First-principles data

Compound & System & Method & Remark & Most stable charge state over the full Si bandgap [e] \\
\hline
Si dangling bond (backed by two O and one Si) with Sb in place of the Si near the interface of SiO2 on Si(110) & at a depth of 1.4 Å in amorphous SiO2 from interface 1 & HISS & one site in one model; shallow levels aren't counted & 0.00 \\